First-principles data

ωB97M-V/SMD//B3LYP-D4 predicts that the first transition state in the aqueous cleavage of the In-O bond of In(OH)2(H2O)-OSi(OH)3 (a cluster model of a silicate of In) by HF (3 further explicit waters, etchant at 1 mol/L, a path on which the metal first binds the new group; at this point: In-F forms) has a In-F Wiberg bond order (forming bond) of 0.14.